Simulation summary

crystal & symmetry & system & theory & remark & result \\
\hline
a single Cr adatom at a close-packed step of Pt(100) & - & - & transition-state theory on PBEsol with r2SCAN+rVV10's prefactor & the same calculation in r2SCAN+rVV10 missed its lab check on barriers & k_edge per path for hopping along the step foot (T = 25 °C) 1.1 s⁻¹; k_edge per path for hopping along the step foot (T = 100 °C) 390 s⁻¹; k_edge per path for hopping along the step foot (T = 250 °C) 310000 s⁻¹; k_edge per path for hopping along the step foot (T = 400 °C) 1.3e+07 s⁻¹ \\
amorphous GaZnO_x (Ga/Zn = 1/5) & - & O vacancy holding one H (charge 0; as H on metal; the missing O was bonded to 2 Ga and 1 Zn; nearest metals Ga at 1.7 Å, Zn at 2.0 Å, Ga at 2.9 Å, Zn at 3.0 Å and Zn at 3.3 Å) & HSE06 on r2SCAN geometries & not checked against measurements; a learned potential made the glass; it may ionize in a larger cell; this form is never the stable one in HSE06 & overall ESR hyperfine broadening from In, Ga and H nuclei (standard deviation σ) 1.5 mT; square root of the second central moment of the full EPR spectrum due to In, Ga and H hyperfine interactions without the nucleus contributing most 1.1 mT; spin participation ratio (as a fraction of a cell of about 150 atoms) 0.032 \\
hexagonal hafnium (Hf) & P63/mmc, #194 & sheared along [1-100] on (0001), cell otherwise free to relax & PBEsol & not checked against measurements & engineering shear strain γ at the ideal shear strength 15.8 % \\
galena (lead sulfide) & Fm-3m, #225 & point defect Mo_i & r2SCAN+rVV10 & - & minimum Mo–S interatomic distance in charge state +4 2.34 Å; minimum Mo–S interatomic distance in charge state +3 2.39 Å; minimum Mo–S interatomic distance in charge state +2 2.42 Å; minimum Mo–S interatomic distance in charge state +1 2.48 Å \\
amorphous InGaO_x (In/Ga = 2/1) & - & O atom (bonded to 2 In and 1 Ga; 3.02 Å from the defect) at an O vacancy holding one H (charge -1; as H on metal; the missing O was bonded to 2 In and 1 Ga; nearest metals In at 1.9 Å, In at 2.0 Å, Ga at 2.8 Å, In at 3.4 Å and In at 3.4 Å) & HSE06 on r2SCAN geometries & such values missed their lab check; a learned potential made the glass; it may ionize in a larger cell; metals trap two of the electrons, and in HSE06 such forms are almost never as stable as charge +1; includes a lasting rearrangement of the glass & NQCC C_Q for ¹⁷O 3.42 MHz \\
B3 aluminum arsenide & - & C_As–Te_As complex, charge 0, atom: Te with 4 Al at 2.67 to 2.77 Å, part of the defect & r2SCAN ΔSCF & such values missed their lab check, which had only other elements; one k-point can split like atoms by about 0.3 eV & ΔEB(Te 3d) relative to Te_As (q = +1) -0.38 eV; initial-state Te 3d binding-energy shift with respect to the Te_As defect with charge +1 -0.37 eV; final-state component of the Te 3d CLS (vs. Te_As with q = +1) -0.01 eV \\
reactant complex of the gas-phase protolysis SiH(N(CH3)2)3 + HCl → SiCl(N(CH3)2)3 + H2 & - & multiplicity = 1 & PBE0-D3(BJ)//ωB97X-D3(BJ) & not checked against measurements & enthalpy at 298 K with respect to the infinitely separated reactants -42.9 kJ mol⁻¹ \\
cubic Sc2O3 & Ia-3 & interstitial Ag, with the pure elements as reservoirs & rev-vdW-DF2 with HSE06 band edges & a lower state may be missing; not checked against measurements & E_form (EF at midgap) 4.45 eV; ground-state defect charge for EF − EV = Eg/2 1 e \\
the aqueous cleavage of the Si-O bond of Si(OSiH3)F2-OSiH3 (a cluster model of SiO2) by HF2⁻ & - & 6 further explicit waters, etchant at 1 mol/L, associative path & r2SCAN-D4/SMD//B3LYP-D4 & this method missed its lab check; the change with temperature is unreliable & base-10 logarithm of the per-bond Eyring rate in s⁻¹ at 80 °C and an etchant concentration of 1 mol L⁻¹ 6.9 \\
CNH2* → CNH* + H* on Al/Ru-terminated RuAl(110) & - & - & rev-vdW-DF2 & this method missed its lab check & reaction barrier measured from the adsorbed reactant 1.33 eV \\
cleavage of SiH2Cl2* into SiH2Cl* + Cl* on a NiSi2(111) slab terminated by Si and pre-covered by 7.8 CO per nm² & - & simulation cell of 1.15 nm² in the surface plane & rev-vdW-DF2 & this method missed its lab check on clean surfaces' barriers; the layer has a lower arrangement that the search missed; counts from the reactant's rearranged layer; the top may be too high, as its layer is in a higher form than the reactant's; the layer is metastable & apparent activation barrier, referenced to the gas-phase reactant 0.33 eV; change in transition-state energy from the clean surface, with both energies relative to the gas 0.11 eV \\
protolytic elimination of HCl from W(OH)3Cl2 + H2O to form W(OH)4Cl in the gas phase & - & - & ωB97M-V//ωB97X-D3(BJ) & a structure keeps a stray imaginary mode & Eckart tunneling coefficient of the highest-lying transition state at 100 °C 1.3; Eckart tunneling coefficient of the highest-lying transition state at 200 °C 1.2; Eckart tunneling coefficient of the highest-lying transition state at 300 °C 1.1; Eckart tunneling coefficient of the highest-lying transition state at 400 °C 1.1 \\
amorphous SiC:H with a hydrogen content of 42 at.% (simulation cell Si40C44H60) & - & reaction Si-CH3 + HBr → Si-Br + CH4 of one molecule with one Si-CH3 bond, min. found across such bonds & PBE0-D3(BJ) on r2SCAN+rVV10 geometries & the same calculation in r2SCAN+rVV10 missed its lab check on reaction energies; the glass is a bond-switching model & ΔE_rxn (vs. free molecule + empty glass, by-product removed to the gas phase, negative = favourable) -1.37 eV \\
the reactant complex of the gas-phase protolysis TaCl5 + CH3CH2OH → Ta(CH3CH2O)Cl4 + HCl & - & singlet & ωB97M-V//ωB97X-D3(BJ) & not checked against measurements & enthalpy at 298 K with respect to the infinitely separated reactants -94.4 kJ mol⁻¹ \\
atomic N adsorbed on Mo(110) precovered with 1.1 PhMe per nm² & - & 1.75 nm² cell & RPBE//rev-vdW-DF2 & the same calculation in rev-vdW-DF2 missed its lab check on clean surfaces & formation energy relative to NH3(g) and H2(g) -0.58 eV \\
amorphous indium gallium zinc oxide with an atomic ratio of In:Ga:Zn = 1:2:1 & - & O atom (bonded to 2 Ga and 1 Zn; to 3 Ga without the defect; 3.90 Å from the defect) at an O vacancy with one H 2.4 Å away (charge -1; as H on metal; the missing O was bonded to 3 Ga; the metals nearest to the vacant site are Ga at 1.4 Å, Zn at 2.0 Å, Ga at 2.3 Å, Zn at 3.0 Å and Ga at 3.2 Å) & r2SCAN & not checked against measurements; a learned potential made the glass; metals trap two of the electrons, and in HSE06 such forms are almost never as stable as charge +1; without the cell's charged background, about 0.2 eV higher per unit of positive charge; with the core hole its sign may differ & O 1s XPS binding energy shift (initial-state approximation) referenced to the mean of all O sites in the defect-free film -0.44 eV; change in the atom's initial-state O 1s binding energy on introducing the defect -0.25 eV \\
cubic ordered AlSb0.125As0.875 & F-43m, #216 & point defect K_Al, ordered-alloy host, Wyckoff position 16e, coordinated by 4 As atoms (mean bond length 2.48 Å) & r2SCAN with HSE06 band edges & a further charge may be stable & q_max (stable charge states) 0.00 e; minimum stable charge q_min -2 e \\
Y- and Mo-codoped o-ZrO2 (Pca2₁), Y at 6.25% and Mo at 3.12% of the cation sublattice & - & at zero stress, single quasirandom Zr29Y2MoO64 supercell without domain walls, tensor axes: 1 long axis, 3 along P (P = 0 in fluorite) & r2SCAN & not checked against measurements & elastic modulus C11 292 GPa; elastic modulus C22 358 GPa; elastic modulus C33 358 GPa; elastic modulus C23 111 GPa; elastic modulus C13 79 GPa; elastic modulus C12 104 GPa \\
CO adsorbed on fluorinated MgO(111), with 13.1 bridging F per nm² & - & coverage 1.09 per nm², intact & r2SCAN+rVV10 & - & surface deformation energy 0.00 eV; adsorbate preparation energy 0.00 eV; interaction energy of the deformed adsorbate and surface -0.10 eV; E_ads,nl (nonlocal dispersion part of the adsorption energy) -0.07 eV; adsorption ΔZPE 0.01 eV; maximum adsorbate vibrational wavenumber (harmonic approximation) 2191 cm^-1 \\
intermediate formed during Y–O scission of the Y2O3 model cluster YCl2(H2O)-OY(OH)2(H2O) by aqueous HF & - & 3 further explicit waters, etchant at 1 mol/L, a path on which the metal first binds the new group; at this point: with the bond whole and a new group other than water on the metal & ωB97M-V/SMD//B3LYP-D4 & - & Wiberg bond index (WBI) for the Y-O bond to the departing group 0.47; IAO net charge q(Y) of the central atom 1.22 e; leaving-oxygen IAO charge -0.82 e; new-bond Y–F Wiberg index 0.53 \\
interstitial germanium impurity in amorphous hydrogenated carbon (a-C:H, 36% H) & - & εF = Eg/2, referenced to the VBM & PBEsol on r2SCAN geometries & not checked against measurements; the glass is a bond-switching model; no lower charge was tried & preferred charge state 0.00 e \\
the gas-phase ion-pair formation e⁻ + P(NH2)(OtBu)2 → P(NH2)(OtBu)⁺ + OtBu⁻ + e⁻ & - & - & PBE0-D3(BJ)//ωB97X-D3(BJ) & not checked against measurements & thermodynamic threshold (T = 0 K) 7.94 eV \\
the reaction Ir(CH2CHCHCH2)(Cp)* → Ir(CH2CHCCH2)(Cp)* + H* on Ir(111) precovered with 7.4 O per nm² & - & 1.61 nm² cell & rev-vdW-DF2 & - & C-H bond length in the transition state (breaking bond) 1.75 Å; imaginary frequency of the transition state (magnitude, rigid slab) 626 cm^-1; net atomic Bader charges summed over the adsorbate in the transition state 0.33 e; E_ZPE(TS) − E_ZPE(IS) -0.15 eV \\
uncovered (111) face of CoSi2 with a terminal silicon–cobalt–silicon trilayer & - & W atom (bonded to 5 Cl, and to Co and 2 Si of the surface) of intact adsorbed WCl5, adsorbed at an areal density of 0.91/nm² & RPBE ΔSCF on r2SCAN+rVV10 geometries & its lab check passed, but had no case like this; may be in another magnetic state; its calibration, in a metal, may not carry over; at best metastable, as a reacted form is lower; less sure for a transition metal in a compound & W 4f7/2 core-level binding energy relative to EF (calibrated against one experimental peak) 32.11 eV \\
Al(CH3CH(CH2)CH3)3 adsorbed on Al-terminated θ-CuAl2(001) precovered with 5.5 I per nm² & - & 1.83 nm² cell & RPBE//rev-vdW-DF2 & the same calculation in rev-vdW-DF2 missed its lab check on clean surfaces; it may split as it lands; the search may have missed a lower arrangement of the layer & adsorption energy (negative values indicate binding) 0.66 eV \\
amorphous indium gallium zinc oxide with an atomic ratio of In:Ga:Zn = 5:1:3 & - & In atom (bonded to 6 O at 2.10 to 2.42 Å), sample 5, generated by quenching, no defect introduced & LAK on r2SCAN geometries & such values missed their lab check, which had only other elements; a learned potential made the glass & ¹¹⁵In NQCC (C_Q) -164 MHz \\
corundum-type gallium oxide & - & point defect H_O, charge state +1 & r2SCAN + T-matrix & not checked against measurements; the defect's scattering is probably a little low; a charged defect's resonance can depend on the cell's size & lowest resonance frequency of phonon scattering from scattering phase shifts, sharp and broad resonances alike 4.0 THz \\
isolated slab with 6 metal-atom layers built from bulk ferroelectric Pca21 ZrO2 in the (111) orientation & - & polar axis ∥ c, per 1×2 cell of 92 Å²: 2 OH⁻ on the positive face, 2 H⁺ on the negative face, 2 La-for-Zr substitutions, 1 O vacancy, with La in the surface cation layer at the positive end of the polarization & r2SCAN+rVV10 & not checked against measurements; sensitive to the arrangement of H; the k-mesh can miss a band edge & IE (positive polar face) 6.40 eV; ionization potential of the negatively polarized surface 6.30 eV; electron affinity E_vac − EC on the side with positive bound polarization charge 2.11 eV; electron affinity E_vac − EC on the side with negative bound polarization charge 2.01 eV; theoretical VBM–CBM gap (counting any surface states) 4.29 eV \\
monoclinic IGZO (InGaZnO4) & P2/m, #10 & N_O–Zn_Ga complex, cation-ordered structure, O site coordinated by 2 Ga + 2 Zn, average distance 1.99 Å, total magnetic moment 2 μB for q = +2 and 1 μB for q = +1, metastable configuration for q = +1 & r2SCAN & one charge is never the lowest (negative U); such barriers missed their lab check, and real ones can be far lower & classical hole capture barrier at charge +1 from the configuration coordinate diagram 0.01 eV \\
OH-terminated amorphous SiO2 (4.1 OH nm⁻²) & - & surface O atom (bonded to Si, and to Zr of the adsorbate; 0.4 Å below the adsorbate-free surface's top heavy atom; one of 2 alike) beside the adsorbed product of the step O-H* + O-Zr(NEtMe)3* → (O)2Zr(NEtMe)2* + HNEtMe (earlier: Zr(NEtMe)4 binds at O-H and loses NEtMe as HNEtMe), adsorbed at an areal density of 0.69/nm² & r2SCAN ΔSCF on r2SCAN+rVV10 geometries & its lab check passed, but had no case like this; one small patch, and a learned potential made the glass; the surface is metastable, as it has a lower form; the product may have lower forms & binding energy Eb of the oxygen 1s level with respect to the vacuum level of the surface without adsorbates (calibrated to one measured line) 536.63 eV; O 1s BE shift from the substrate signal -1.58 eV; O 1s CLS in the initial-state approximation, relative to the substrate peak -0.92 eV; core-hole screening contribution to the O 1s BE shift relative to the substrate signal -0.66 eV \\
2D NbOClBr of NbOI2 type with alternating Cl–Br bridge order and metal pairing across Cl & - & with no polar displacement, on its own relaxed lattice & r2SCAN & not checked against measurements & energy relative to the polar phase 24.49 meV per 8-atom cell \\
Si2H6 adsorbed on bare Cu(100) & - & coverage 0.99 per nm², intact & RPBE & at best metastable, as a reacted form is lower in r2SCAN+rVV10 & shortest bond from adsorbate Si to surface Cu 2.39 Å \\